Computed values

band alignment in G0W0 (on r2SCAN's bands) gives the (001) surface of Sr3Al2O6 [P21] (remark: about 1.4 eV more on a face of like energy) an ionisation energy by G0W0 at the most stable face of 5.69 eV and an electron affinity by G0W0 at the most stable face of 0.02 eV.
r²SCAN predicts that Ca3Pd4Ge4 [Immm] has an energy of formation of -0.74 eV/atom.
r2SCAN+rVV10 gives interstitial Ag in HgCd4S5 [R3m] a volume that one added Ag atom takes up of 20.5 Å³ and a change of the cell's net moment with one Ag atom added of 0.00 μB.
r2SCAN+rVV10 gives Sc2GaAs(101) [Cmcm] a work function of 4.06 eV.